Calculated properties

double perovskite Ba2MgTeO6 by PET-OMat, on slabs that it relaxed and DFT didn't → weighted surface energy of the Wulff shape (slabs relaxed by MLIP only) 0.99 J/m², fraction of the equilibrium crystal shape covered by its dominant {hkl} family, from slabs relaxed only with a machine-learning potential 48 %, equilibrium crystal shape (ECS) flatness with MLFF-only slab relaxation 1, elongation of the equilibrium crystal shape from slabs relaxed only with a machine-learning interatomic potential 1, equilibrium morphology sphericity from slabs optimized solely with a machine learning force field 0.97
KTa(BO3)2 (#148) by PET-OMat, on slabs that it relaxed and DFT didn't → weighted surface energy of the Wulff shape (slabs relaxed by MLIP only) 0.54 J/m², fraction of the equilibrium crystal shape covered by its dominant {hkl} family, from slabs relaxed only with a machine-learning potential 51 %, equilibrium crystal shape (ECS) flatness with MLFF-only slab relaxation 3.46, elongation of the equilibrium crystal shape from slabs relaxed only with a machine-learning interatomic potential 1, equilibrium morphology sphericity from slabs optimized solely with a machine learning force field 0.71
scheelite yttrium niobate by PET-OMat, on slabs that it relaxed and DFT didn't → weighted surface energy of the Wulff shape (slabs relaxed by MLIP only) 0.90 J/m², fraction of the equilibrium crystal shape covered by its dominant {hkl} family, from slabs relaxed only with a machine-learning potential 31 %, equilibrium crystal shape (ECS) flatness with MLFF-only slab relaxation 1.29, elongation of the equilibrium crystal shape from slabs relaxed only with a machine-learning interatomic potential 1, equilibrium morphology sphericity from slabs optimized solely with a machine learning force field 0.94
Ta2N3F (#12) by PET-OMat, on slabs that it relaxed and DFT didn't → weighted surface energy of the Wulff shape (slabs relaxed by MLIP only) 0.52 J/m², fraction of the equilibrium crystal shape covered by its dominant {hkl} family, from slabs relaxed only with a machine-learning potential 63 %, equilibrium crystal shape (ECS) flatness with MLFF-only slab relaxation 3.01, elongation of the equilibrium crystal shape from slabs relaxed only with a machine-learning interatomic potential 1.23, equilibrium morphology sphericity from slabs optimized solely with a machine learning force field 0.70